With PBEsol, we obtain for a free-standing 2D crystal of Ge5CP6 (remark: doubtful) an E_vac − E_VBM of 5.68 eV.
With rSCAN, we obtain for LaSnPb2 (P4/mmm) a largest normal-mode wavenumber at the simulation cell's Brillouin-zone center of 122.8 cm-1.
With LDA, we obtain for K2NaCl3(110) (I4/mmm) (d_slab = 6.2 Å) an electron affinity χ of 1.89 eV.
Calculations on an antimony substitutional on cadmium (SbCd) (site 4 of 4) in MgCd4ZnTe6 (Cm) (site fraction 1/12) with MACE-MPA-0 (machine-learned potential) yield an energy of substitution of 1.95 eV.